We ran r2SCAN+rVV10 on Ba4PbBr3 (I4/mmm) and found that its nearest neighbours (Ba–Pb) is 3.37 Å and its nearest neighbours (Ba–Br) is 3.38 Å. We ran r2SCAN on Y6C2Se2S (C2/m) and found that its nearest neighbours (Y–C) is 2.51 Å, its nearest neighbours (Y–S) is 2.73 Å and its nearest neighbours (Y–Se) is 2.84 Å. When CsSrPuCl6 (P-31c) is calculated with r2SCAN+U, the nearest neighbours (Pu–Cl) is 2.74 Å, the nearest neighbours (Sr–Cl) is 2.90 Å and the nearest neighbours (Cs–Cl) is 3.52 Å. When LaMg2Co (Cmcm) is calculated with r2SCAN, the nearest neighbours (La–Co) is 2.22 Å and the nearest neighbours (Mg–Co) is 2.78 Å. When SrSiN2 (Cmce) is calculated with r2SCAN, the nearest neighbours (Si–N) is 1.71 Å and the nearest neighbours (Sr–N) is 2.57 Å. We ran r2SCAN on ScRuPtAl (F-43m) and found that its nearest neighbours (Ru–Al) is 2.70 Å, its nearest neighbours (Sc–Pt) is 2.70 Å and its nearest neighbours (Sc–Ru) is 2.70 Å. We ran r2SCAN on BaCeZn2Si2 (P-3m1) and found that its nearest neighbours (Zn–Si) is 2.45 Å, its nearest neighbours (Ce–Zn) is 3.19 Å and its nearest neighbours (Ba–Si) is 3.55 Å. We ran r2SCAN+rVV10 on Zr2TiTe6 (C2/m) and found that its nearest neighbours (Ti–Te) is 2.80 Å and its nearest neighbours (Zr–Te) is 2.88 Å. When NaBa2CuH6 (Fm-3m) is calculated with r2SCAN, the nearest neighbours (Cu–H) is 1.83 Å, the nearest neighbours (Na–H) is 2.23 Å and the nearest neighbours (Ba–H) is 2.88 Å. When LaGaAl2 (Ama2) is calculated with r2SCAN, the nearest neighbours (Al–Al) is 2.73 Å, the nearest neighbours (Ga–Al) is 2.74 Å and the nearest neighbours (La–Ga) is 3.20 Å. We ran r2SCAN on Zn3SiAs4 (Pmn21) and found that its nearest neighbours (Si–As) is 2.35 Å and its nearest neighbours (Zn–As) is 2.42 Å. We ran r2SCAN on Y3Co2In (P4/mmm) and found that its nearest neighbours (Y–Co) is 2.92 Å and its nearest neighbours (Y–In) is 3.27 Å. We ran r2SCAN on CaRhTeO6 (P312) and found that its nearest neighbours (Te–O) is 1.94 Å, its nearest neighbours (Rh–O) is 1.99 Å and its nearest neighbours (Ca–O) is 2.38 Å. We ran r2SCAN+U+rVV10 on FrBiMnCl6 (P312) and found that its nearest neighbours (Mn–Cl) is 2.55 Å, its nearest neighbours (Bi–Cl) is 2.72 Å and its nearest neighbours (Fr–Cl) is 3.51 Å. When CaPu2B10O19 (C2) is calculated with r2SCAN, the nearest neighbours (B–O) is 1.34 Å, the nearest neighbours (Pu–O) is 2.23 Å and the nearest neighbours (Ca–O) is 2.33 Å. We ran r2SCAN+U on RbMnPO4 (P2_1) and found that its nearest neighbours (P–O) is 1.53 Å, its nearest neighbours (Mn–O) is 2.03 Å and its nearest neighbours (Rb–O) is 2.76 Å. When Yb2SnNbO6 (C2/m) is calculated with r2SCAN, the nearest neighbours (Nb–O) is 1.98 Å, the nearest neighbours (Yb–O) is 2.20 Å and the nearest neighbours (Sn–O) is 2.33 Å. When K3Dy2HoS6 (C2/m) is calculated with r2SCAN+rVV10, the nearest neighbours (Ho–S) is 2.74 Å, the nearest neighbours (Dy–S) is 2.75 Å and the nearest neighbours (K–S) is 3.16 Å. We ran r2SCAN+rVV10 on KPd2Se3 (R-3m) and found that its nearest neighbours (Pd–Se) is 2.45 Å and its nearest neighbours (K–Pd) is 3.31 Å. We ran r2SCAN on Sr2Zn2In (C2/c) and found that its nearest neighbours (Zn–Zn) is 2.58 Å, its nearest neighbours (Zn–In) is 2.90 Å and its nearest neighbours (Sr–Zn) is 3.29 Å. When Nb2W5 (R-3m) is calculated with r2SCAN, the nearest neighbours (W–W) is 2.69 Å and the nearest neighbours (Nb–W) is 2.77 Å. We ran r2SCAN+rVV10 on (H3O)C2O2Cl2F·5H2O (P-1) and found that its nearest neighbours (H–O) is 0.98 Å, its nearest neighbours (C–O) is 1.24 Å, its nearest neighbours (C–F) is 1.35 Å and its nearest neighbours (C–Cl) is 1.77 Å. We ran r2SCAN on TiSnSe (P4/nmm) and found that its nearest neighbours (Ti–Se) is 2.69 Å and its nearest neighbours (Sn–Sn) is 2.76 Å. We ran r2SCAN on TaMn2Pt9 (P4/mmm) and found that its nearest neighbours (Mn–Pt) is 2.74 Å, its nearest neighbours (Pt–Pt) is 2.77 Å and its nearest neighbours (Ta–Pt) is 2.77 Å. We ran r2SCAN on Mg3In3Ga2 (C2/m) and found that its nearest neighbours (Mg–Ga) is 2.99 Å, its nearest neighbours (In–Ga) is 3.00 Å and its nearest neighbours (Mg–In) is 3.16 Å. We ran r2SCAN+rVV10 on C10H12N2O4S (P-1) and found that its nearest neighbours (H–N) is 1.01 Å, its nearest neighbours (C–H) is 1.08 Å, its nearest neighbours (C–O) is 1.22 Å, its nearest neighbours (C–N) is 1.33 Å, its nearest neighbours (C–C) is 1.37 Å and its nearest neighbours (C–S) is 1.76 Å. When Ba2YF7 (C2/c) is calculated with r2SCAN, the nearest neighbours (Y–F) is 2.26 Å and the nearest neighbours (Ba–F) is 2.58 Å. When SrYFe2O6 (Pmn2_1) is calculated with r2SCAN+U, the nearest neighbours (Fe–O) is 1.94 Å, the nearest neighbours (Y–O) is 2.29 Å and the nearest neighbours (Sr–O) is 2.46 Å. When C11H11CdN3O8 (P-1) is calculated with r2SCAN+rVV10, the nearest neighbours (O–H) is 0.97 Å, the nearest neighbours (N–H) is 1.02 Å, the nearest neighbours (C–H) is 1.08 Å, the nearest neighbours (O–N) is 1.22 Å, the nearest neighbours (C–O) is 1.26 Å and the nearest neighbours (C–N) is 1.33 Å. When C6H6BrFeNO3S2 (P2_1/c) is calculated with r2SCAN+rVV10, the nearest neighbours (H–C) is 1.09 Å, the nearest neighbours (C–O) is 1.14 Å, the nearest neighbours (N–C) is 1.32 Å, the nearest neighbours (C–S) is 1.71 Å, the nearest neighbours (Fe–C) is 1.76 Å and the nearest neighbours (Fe–Br) is 2.49 Å. When ZnPdScO4 (C2/c) is calculated with r2SCAN, the nearest neighbours (Zn–O) is 1.98 Å, the nearest neighbours (Pd–O) is 2.05 Å and the nearest neighbours (Sc–O) is 2.09 Å. We ran r2SCAN+U+rVV10 on HgFeBrF4 (C2/m) and found that its nearest neighbours (Fe–F) is 1.81 Å, its nearest neighbours (Hg–F) is 2.15 Å and its nearest neighbours (Hg–Br) is 2.45 Å.